compound	symmetry	system	theory	remark	result
pair of neutral Cs and Pt atoms in vacuum	-	lowest electronic state found, classical scattering by the repulsive part of the potential, by centre-of-mass energy	scalar-relativistic ωB97M-V	not checked against measurements	momentum-transfer cross section (at 100 eV) 5.73 Å²; momentum-transfer cross section (at 300 eV) 3.86 Å²; momentum-transfer cross section (at 1000 eV) 2.28 Å²; momentum-transfer cross section (at 3000 eV) 1.28 Å²
the second intermediate in the aqueous cleavage of the Si-N bond of Si(NH2)2(OH)-NH2 (a cluster model of silicon nitride) by acid hydrolysis with H3O⁺	-	3 further explicit waters, etchant at 1 mol/L, associative path; at this point: adduct	B3LYP-D4/C-PCM	-	Si-N distance (bond to the leaving group) 1.950 Å
1.0×10²¹ cm⁻³ Sn-doped SiC (polytype 4H, P63mc, Si-site dopant fraction 2.08%)	-	periodic array of neutral dopants, site beside 4 C (hexagonal), at the undoped r2SCAN lattice, site symmetry 3m, no spin-orbit coupling	r2SCAN	the same calculation in HSE06 missed its lab check; another form is close in energy, and other methods may prefer it	theoretical change in the band gap on doping (between the host-like band edges) 0.011 eV
amorphous InGaZnO4 with 6.9 OH per nm²	-	reaction O-H* + Ru(EtCp)2 → O-Ru(EtCp)* + EtCpH (Ru(EtCp)2 = bis(ethylcyclopentadienyl)ruthenium) at a full inhibitor layer of (dimethylamino)trimethylsilane (bound by SiMe3(NMe2) + H* → SiC3H9* + C2H7N; 3.4 per nm²), 1.16 nm² cell, gas at 10 Pa	transition-state theory on HSE06-D3(BJ)//r²SCAN+rVV10	not checked against measurements; crowded by its periodic images; from a constrained structure, not a true saddle; one patch of a glass that a learned potential made; the final products' energy is unknown; the slab has a lower form; with estimated vibrations	log10 of the net rate per site in s⁻¹, ignoring competing reactions (150 °C) -57.4; log10 of the net rate per site in s⁻¹, ignoring competing reactions (250 °C) -46.8; log10 of the net rate per site in s⁻¹, ignoring competing reactions (350 °C) -39.5
monoclinic hafnium oxide	-	Se_O center, on the O site with 3 Hf neighbours at a mean 2.08 Å, net spin 0 μB at charge +2 and 1 μB at charge +1	r2SCAN	it has rearranged away from the named sites; one charge is never the lowest (negative U); the host also self-traps holes; such barriers missed their lab check, and real ones can be far lower	classical capture barrier from the configuration-coordinate curves (hole capture at charge +1) 0.00 eV; Marcus capture barrier (hole capture at charge +1) 0.00 eV
gaseous CHFBrI	-	name: bromofluoroiodomethane	ωB97M-V//ωB97X-D3(BJ)	not checked against measurements; spin-contaminated	anion vertical detachment energy (the anion is in loosely held pieces) 3.37 eV
gas-phase dissociation BMe2I⁺ → BMe2⁺ + I	-	-	ωB97M-V//ωB97X-D3(BJ)	not checked against measurements	dissociation energy at 0 K 0.47 eV
gaseous W(CO)5(CNMe)	-	name: pentacarbonyl(methyl isocyanide)tungsten	binary-encounter-Bethe (BEB) theory on Hartree-Fock orbitals with an ωB97M-V threshold	not checked against measurements; its ionization threshold is unsure; Hartree-Fock's electronic state may differ from DFT's	total electron-impact ionization cross section at 8 eV 0.288 Å²; total electron-impact ionization cross section at 10 eV 1.61 Å²; total electron-impact ionization cross section at 12 eV 2.83 Å²; total electron-impact ionization cross section at 15 eV 4.38 Å²; total electron-impact ionization cross section at 20 eV 8.01 Å²; total electron-impact ionization cross section at 30 eV 15.4 Å²
Sn-doped monoclinic ZrO2 (P21/c) with 25% of cation sites substituted	-	stress-free, one quasi-random Zr24Sn8O64 cell	r²SCAN+rVV10	not checked against measurements	energy relative to the polar Pca21 phase -26.7 meV per formula unit
cubic dysprosium oxide	-	La_Dy center, on the 8a site with 6 O neighbours at a mean 2.28 Å	r²SCAN with HSE06 band edges	-	highest stable charge 0.00 e; lowest stable charge -1 e
O vacancy near the interface in HfO2/SiO2/Si(110)	-	0.9 Å into the amorphous HfO2 from interface 2, the first interface of SiO2 with HfO2, at a site bonded to 3 Hf	TASK	one site in one model; a metastable level in HSE06; a lower structure may be missing; the same calculation in HSE06 missed its lab check	transition level above valence band of Si (+2/+1) 0.82 eV
sapphire (alumina)	-	W_i center, in its lowest form at each charge	DD-r²SCAN	the same atoms are lower as another defect; a doubtful state; not checked against measurements	lowest principal value of the elastic dipole (positive if it expands the crystal) (charge +4, Fermi level at the valence band top) 28.2 eV; middle principal value of the elastic dipole (positive if it expands the crystal) (charge +4, Fermi level at the valence band top) 28.2 eV; highest principal value of the elastic dipole (positive if it expands the crystal) (charge +4, Fermi level at the valence band top) 68.0 eV
pair of neutral B and Al atoms in vacuum	-	lowest electronic state found, classical scattering by the repulsive part of the potential, by centre-of-mass energy	scalar-relativistic ωB97M-V	not checked against measurements	momentum-transfer cross section (at 100 eV) 1.69 Å²; momentum-transfer cross section (at 300 eV) 0.810 Å²; momentum-transfer cross section (at 1000 eV) 0.318 Å²; momentum-transfer cross section (at 3000 eV) 0.105 Å²
the gas-phase reaction Mg(nPr)Cl → MgCl + nPr	-	-	a collision-limit estimate on ωB97M-V//PBE0-D3(BJ)	not checked against measurements	log10 of an upper bound on the high-pressure rate constant in s⁻¹ (200 °C) -9.5; log10 of an upper bound on the high-pressure rate constant in s⁻¹ (300 °C) -4.7; log10 of an upper bound on the high-pressure rate constant in s⁻¹ (400 °C) -1.3
AbA CaC-stacked parallel heterobilayer of MoSe2 atop WSe2	-	sites lettered from the bottom, anions in capitals, strained to a common lattice, doped by two symmetric gates, carriers at 300 K, atoms held fixed	r²SCAN+rVV10	not checked against measurements	electronic free energy relative to AbA BcB stacking with 3×10¹³ holes per cm² 0.78 meV per unit cell; electronic free energy relative to AbA BcB stacking with 1×10¹³ holes per cm² 0.95 meV per unit cell; electronic free energy relative to AbA BcB stacking with 0.3×10¹³ holes per cm² 1.02 meV per unit cell; electronic free energy relative to AbA BcB stacking with no carriers 1.05 meV per unit cell; electronic free energy relative to AbA BcB stacking with 0.3×10¹³ electrons per cm² 0.93 meV per unit cell; electronic free energy relative to AbA BcB stacking with 1×10¹³ electrons per cm² 0.67 meV per unit cell
molybdenum phosphide	P-6m2	WC-type structure, in tension along [2-1-10], other stresses relaxed	r2SCAN	-	volume change (at 1% tensile strain) 0.5 %; volume change (at 2.5% tensile strain) 1.3 %; volume change (at 5% tensile strain) 2.5 %; volume change (at 7.5% tensile strain) 3.7 %; volume change (at 10% tensile strain) 4.7 %; volume change (at 12.5% tensile strain) 5.6 %
glassy SiO2	-	reaction Si-O + NH3 → Si-NH2 + H-O of one molecule with one Si-O bond, mean over 3 typical bonds	r²SCAN on r²SCAN+rVV10 geometries	barely checked against measurements; a learned potential made the glass; probably about 0.2 eV too low, to judge by coupled cluster on molecules; at some sites it includes the molecule's move from another atom, where it may react more easily	activation barrier (from the molecule's lowest state beside the bond) 2.15 eV
nitrided 4H-SiC(11-20)/SiO2 stack	-	C atom (bonded to 4 Si at 1.87 to 1.90 Å; 2.2 Å into the 4H-SiC from the interface) in a stack	HSE06 ΔSCF	atoms' shifts narrowly missed their lab check; one small model of the interface	core-level C 1s binding-energy shift (relative to the mean line inside the 4H-SiC) 0.16 eV
gaseous Co(NH2)2	-	name: diamidocobalt	CCSD(T)//ωB97X-D3(BJ)	not checked against measurements; spin-contaminated	adiabatic electron affinity 1.00 eV; anion vertical detachment energy 1.19 eV
hydrogen-covered Si0.5Ge0.5 (001) surface with 2×1 periodicity, apart from the reaction site, with in-plane lattice constrained to silicon (ε = −2.0%)	-	reaction Ge2H6(g) → GeH3* + GeH3* (dissociative adsorption) at the two atoms of one dimer (bare Ge and bare Ge), 2.36 nm² cell	r²SCAN+rVV10	not checked against measurements; one random arrangement of the alloy	adsorption energy before reaction (negative if bound) -0.50 eV; reaction energy (from the separated reactants to the product, at the best site found) -2.14 eV
HCOO* → HCO* + O* on Rh(211)	-	-	harmonic transition-state theory on rev-vdW-DF2	this method missed its lab check on barriers	log10 of the forward rate constant in s⁻¹ (200 °C) -2.3; log10 of the forward rate constant in s⁻¹ (300 °C) 0.3; log10 of the forward rate constant in s⁻¹ (400 °C) 2.0; log10 of the backward rate constant in s⁻¹ (300 °C, per site at unit coverages) 3.5
wurtzite Ga0.75Sc0.25N doped with 12.5% La on the cation sites	-	stress-free, one quasi-random Ga30Sc12La6N48 cell, single domain	r²SCAN+rVV10	this method missed its lab check	piezoelectric constant d33 16.4 pm/V; piezoelectric constant d31 -6.8 pm/V; piezoelectric constant d15 -6.1 pm/V; piezoelectric constant d33,f of a clamped film (along c) 9.20 pm/V
Si(110) with adsorbed H covering the rest of the surface	-	band of the bend of SiH bonded to three Si (6 modes per cell) at the reacting site after the step SiH2Cl2(g) → SiHCl2* + H* (at two bonded surface atoms (bare Si and bare Si)), 1.3 nm² cell	r²SCAN+rVV10	not checked against measurements; this method's intensities are noisy on Si and Ge, and weak ones by twofold or more; the product may have lower forms	infrared intensity (per cell, field normal to the surface) 4.5 km/mol
the aqueous cleavage of the Si-O bond of SiH(OSiH3)2-OSiH3 (a cluster model of hydrogen silsesquioxane) by H3PO4	-	3 further explicit waters, etchant at 1 mol/L, associative path	ωB97M-V/SMD//B3LYP-D4	this method missed its lab check	gas-phase electronic part of the Gibbs energy barrier at 25 °C -96.1 kJ/mol; continuum solvation part of the Gibbs energy barrier at 25 °C 92.0 kJ/mol; zero-point part of the Gibbs energy barrier at 25 °C 14.7 kJ/mol; thermal enthalpy part of the Gibbs energy barrier at 25 °C -6.5 kJ/mol; entropic (-TΔS) part of the Gibbs energy barrier at 25 °C 72.7 kJ/mol
single Cs atom on suspended graphene with a one-ring pore (six C atoms removed) and N substituted at its 6 rim sites	-	-	rev-vdW-DF2 on r²SCAN+rVV10 geometries	not checked against measurements; leaving the opening costs more	barrier to pass through the sheet from where it lands 0.59 eV
Si-N cleavage reaction in silicon nitride wet etching by aqueous OH⁻ (model cluster Si(NH2)2(OH)-NH2)	-	3 further explicit waters, etchant at 1 mol/L, associative path	ωB97M-V/SMD//B3LYP-D4	this method missed its lab check	Gibbs energy of the product complex relative to the separated reactants (25 °C) -42.3 kJ/mol
bixbyite-type In2O3(111) with 3.4 HCl per nm² adsorbed on the clean surface	-	1.78 nm² cell	HSE06//r²SCAN+rVV10	-	highest occupied level of the slab (relative to vacuum) -7.77 eV; lowest unoccupied level of the slab (relative to vacuum) -5.28 eV
TlCu6S4	I4/mmm	r2SCAN structure	HSE06 + Boltzmann transport with a constant mean free path	not checked against measurements	transverse orbital magnetoresistance Δρ/ρ (averaged over three axes, with field times mean free path at 100 T nm) 2.8 %; transverse orbital magnetoresistance Δρ/ρ (averaged over three axes, with field times mean free path at 1000 T nm) 90 %; longitudinal orbital magnetoresistance Δρ/ρ (averaged over three axes, with field times mean free path at 100 T nm) 0.77 %; longitudinal orbital magnetoresistance Δρ/ρ (averaged over three axes, with field times mean free path at 1000 T nm) 24 %
amorphous In-Ga oxide (In:Ga = 3:1)	-	Ga atom (bonded to 5 O; 2.86 Å from the defect) at interstitial H (charge +1; as a hydroxyl; nearest metals In at 2.8 Å, Ga at 2.9 Å, In at 2.9 Å, In at 3.1 Å and In at 3.1 Å)	HSE06 on r²SCAN geometries	such values missed their lab check; a learned potential made the glass; includes a lasting rearrangement of the glass	quadrupole coupling C_Q of ⁷¹Ga 7.9 MHz
gas-phase reaction Mo(N(CH3)2)4 + cyclo[CH2SiH2CH2SiH2] → Mo(CH2SiH2CH2SiH2N(CH3)2)(N(CH3)2)3	-	second reactant: a molecular model of a carbosilane ring of two Si; surface modeled: a low-k organosilicate	transition-state theory with Eckart tunneling on ωB97M-V//ωB97X-D3(BJ)	not checked against measurements; another of the model's groups binds in the highest saddle, which may lie too low	log10 of the rate constant in cm³ molecule⁻¹ s⁻¹ (100 °C, high-pressure limit) -24.5; log10 of the rate constant in cm³ molecule⁻¹ s⁻¹ (200 °C, high-pressure limit) -22.8; log10 of the rate constant in cm³ molecule⁻¹ s⁻¹ (300 °C, high-pressure limit) -21.6; log10 of the rate constant in cm³ molecule⁻¹ s⁻¹ (400 °C, high-pressure limit) -20.8
third transition state in the aqueous cleavage of the Si-Si bond of SiH2(OH)-SiH3 (a cluster model of silicon) by HF	-	3 further explicit waters, etchant at 1 mol/L, associative path; at this point: 3 H transfers	B3LYP-D4/C-PCM	-	Si-Si distance (bond to the leaving group) 4.103 Å; magnitude of the imaginary frequency 511 cm-1
H-terminated Si(001)-(2×1) apart from the reaction site, with one Sn atom in the nearest equivalent top-layer site not bonded to the reaction site	-	reaction SiHCl3(g) → SiHCl2* + Cl* (dissociative adsorption) at the two atoms of one dimer (bare Si and bare Si), 2.36 nm² cell	transition-state theory on HSE06-D3(BJ)//r²SCAN+rVV10	r2SCAN+rVV10 missed its lab check on barriers	log10 of the rate of crossing the barrier in s⁻¹ (from the gas at 1 Torr, per free site, 400 °C) 3.7; log10 of the rate of crossing the barrier in s⁻¹ (from the gas at 1 Torr, per free site, 600 °C) 3.2; log10 of the rate of crossing the barrier in s⁻¹ (from the gas at 1 Torr, per free site, 800 °C) 2.9; log10 of the rate of crossing the barrier in s⁻¹ (from the gas at 1 Torr, per free site, 1000 °C) 2.7; log10 of the rate constant of crossing the barrier in s⁻¹ (from the adsorbed state, 400 °C) 10.9; log10 of the rate constant of crossing the barrier in s⁻¹ (from the adsorbed state, 600 °C) 11.1